tetragonal AgCu (space group P4/mmm), +2% strain along [100], no Poisson relaxation
functional: MN12-SX
remark: doubtful
Fermi velocity averaged over the Fermi surface: 14.90 10⁵ m/s